Simulation summary

formula & space group & functional & remark & heat of formation [eV/atom] \\
\hline
Mg3CdZn2Se6 & P3m1 & WC & - & -0.91 \\
AsSCl & P21/m & MACE-MPA-0+D3(BJ) (machine-learned potential) & - & -0.51 \\
ScSi & Pnma & r2SCAN-L & - & -0.80 \\
monoclinic HfVSe$_2$Te$_2$ & P2/m, no. 10 & LAK & doubtful: it includes the strain energy of another functional's geometry & -0.84 \\
monoclinic Cs$_2$Zn$_2$SnTe$_4$ & C2/m, no. 12 & PET-OMAD-S (machine-learned potential) & - & -0.64 \\
monoclinic Cd$_3$Hg$_3$Se$_2$S$_4$ & Cm, no. 8 & r2SCAN & - & -0.51 \\
tetragonal CaYS$_2$ & P4/mmm, no. 123 & LDA & - & -2.32 \\
K2Li4AsSb & Pmm2 & r2SCAN+SOC & - & -0.70 \\
Sc2NiIn & P4/mmm & HSE06 & - & -0.54 \\
monoclinic ZrTiSi$_4$ & C2/m, no. 12 & PET-OMAD-S (machine-learned potential) & - & -0.47 \\
MgCd2S3 & P3m1 & LDA & doubtful: it includes the strain energy of another functional's geometry & -0.92 \\
orthorhombic TiW$_3$Si$_8$ & Pmmm, no. 47 & r2SCAN & - & -0.34 \\
rhombohedral In$_3$Ga$_3$Al$_2$P$_8$ & R3m, no. 160 & PBEsol & - & -0.35 \\
trigonal Mo$_2$SSe$_2$Te & P3m1, no. 156 & HSE06 & doubtful: it includes the strain energy of another functional's geometry & -0.38 \\
cubic HfTa$_3$P$_4$ & Pm$\bar{3}$m, no. 221 & HSE06 & - & -0.70 \\
tetragonal ZrTiCl$_5$F & I4mm, no. 107 & SOGGA & not the ground state; doubtful: it includes the strain energy of another functional's geometry & -1.85 \\
cubic Cs$_2$NaAsBr$_6$ & Fm$\bar{3}$m, no. 225 & LDA & - & -1.52 \\
tetragonal ScTi$_2$InC & P4/mmm, no. 123 & HSE06 & - & -0.67 \\
W2ReS5Te & Cm & LDA & doubtful: it includes the strain energy of another functional's geometry & -0.66 \\
monoclinic ZrW$_2$S$_6$ & C2/m, no. 12 & HSE06+D3(BJ) & - & -1.06 \\
hexagonal InGaScP$_3$ & P6$_3$mc, no. 186 & HSE06 & doubtful: it includes the strain energy of another functional's geometry & -0.61 \\
MgK2ZnH6 & Fm-3m & RPA@r2SCAN & - & -0.22 \\
Ta3NbN4 & P-6m2 & rev-vdW-DF2 & - & -1.33 \\
IrAg2In3 & P2/m & RPA@r2SCAN & - & 0.04 \\
TiMoGe2Si2 & C2 & LDA & doubtful: it includes the strain energy of another functional's geometry & -0.44 \\
ZnMg4Se2Te3 & I-4m2 & r2SCAN+rVV10+SOC & - & -1.07 \\
trigonal PdCuSb$_2$ & P$\bar{3}$m1, no. 164 & LDA & - & -0.24 \\
ZnGa4As4S & R3m & PET-OMAD-S (machine-learned potential) & - & -0.39 \\
In2GaAl3As6 & P31m & LDA & doubtful: it includes the strain energy of another functional's geometry & -0.34 \\
tetragonal SrRuRhP$_2$ & I$\bar{4}$m2, no. 119 & HSE06 & - & -1.13 \\
cubic Zr$_6$CuGa & Pm$\bar{3}$, no. 200 & WC & doubtful: it includes the strain energy of another functional's geometry & -0.19 \\
monoclinic Cd$_2$Ge$_2$P$_3$Sb & C2, no. 5 & PET-OMat-S+D3(BJ) (machine-learned potential) & - & 0.00 \\